Computed values

Q: What does PBEsol ΔSCF on r²SCAN+rVV10 geometries give for a Cl atom (in Cl3H2MoO2; bonded to Mo; one of 3 alike) of the adsorbed product of the step O-MoOCl3* + H2O → O-MoCl3(OH)2* (earlier: MoOCl4 binds at O-H and loses Cl as HCl) on silanol-terminated SiO2 (α-cristobalite, (101) face) with 4.9 single ≡Si–OH sites per nm² (at a coverage of 0.61/nm²) (remark: not checked against measurements; the product may have lower forms)?
A: The Cl 2p3/2 BE shift (reference: Cl attached to Mo in MoOCl4 vapor) is -1.08 eV.

Q: What does HSE06 ΔSCF on r²SCAN+rVV10 geometries give for a Cl atom (bonded to Si of the surface; one of 2 alike) of reacted Cl2 (split into 2 × Cl (on Si)) on Si(100)-(2×1), with one H on each dimer atom (coverage 0.85 per nm²) (remark: not checked against measurements; other products may be lower)?
A: The chemical shift ΔE_b of the chlorine 2p3/2 binding energy relative to chlorine bonded to chlorine in Cl2 vapour is -4.04 eV.